Calculated properties

GGA-PBEsol gives the (110) facet of Ti3RuPd4 (P4/mmm) (slab thickness = 11.2 Å) a density of states within about 0.2 eV of the Fermi level of 0.753 states/eV per atom.